Simulation summary

crystal  symmetry  system  method  surface energy [J/m2]
BaCa$_{6}$O(PO$_{4}$)$_{4}$  R$\bar{3}$m  (01$\bar{1}$2) face  r2SCAN meta-GGA  0.92
Ba$_{5}$O$_{4}$Te  Cmcm  (110) face  r2SCAN meta-GGA  0.40
Cu4ScSe4  P-3m1  (01-11) surface  r2SCAN meta-GGA  0.21
Co$_{2}$O$_{3}$ (cobalt(III) oxide)  C2/m  (11$\bar{1}$) face  r²SCAN+U  2.21